| formula | space group | case | method | energy relative to the unstrained cell [meV/atom] | uniaxial stress, positive in tension [GPa] |
|---|---|---|---|---|---|
| Al₄In₂CdLa | P4/mmm | +1.5% uniaxial strain along [110] | SevenNet-0 (machine-learned potential) | -0.453 | -0.354 |
| IrMnMoGe | F-43m | -2% uniaxial strain along [001] | SevenNet-l3i5 (machine-learned potential) | 0.565 | -0.730 |